Computed values

1. BaFeO3 in Pm-3m, +1.5% shear strain between [001] and [110]: DFT-r2SCAN density of electronic states g(E) within roughly 0.2 eV on either side of the Fermi level 0.120 states/eV per atom, spin polarisation near the Fermi level 80.98 %, largest local magnetic moment (spin contribution) 3.288 μB, strain energy E_s 1.058 meV atom⁻¹, shear stress 1.854 GPa
2. Ti2CN in R-3m: DFT (LDA) density of electronic states g(E) within roughly 0.2 eV on either side of the Fermi level 0.341 states/eV per atom, Fermi velocity averaged over the Fermi surface 5.836 10⁵ m/s
3. Na6CSe in P-6m2, on the lattice of Na6CTe: DFT-PBEsol density of electronic states g(E) within roughly 0.2 eV on either side of the Fermi level 0.249 states/eV per atom
4. orthorhombic PdGe: DFT-PBEsol density of electronic states g(E) within roughly 0.2 eV on either side of the Fermi level 0.281 states/eV per atom